Simulation summary

Within HSE12, the (11-20) surface of Mo4C3 (space group R3m) (6.0 Å film) is found to have a density of states within about 0.2 eV of the Fermi energy of 0.323 states/eV per atom.
Within HSE12, the (100) surface of KSmPdO3 (space group C2/m) (6.3 Å film) is found to have a computed E_gap of 2.99 eV.
Au2Ag6Sb (010) (space group Immm) (8.7-Å-thick slab) was studied in r2SCAN+rVV10, where its electron work function equals 4.19 eV.
Within vdW-DF-C09, Ge substituting for As in GaAs (space group P42/mnm) (1 in 16) (remark: doubtful: it includes the strain energy of another functional's geometry) is found to have a substitution energy E_sub of 1.09 eV.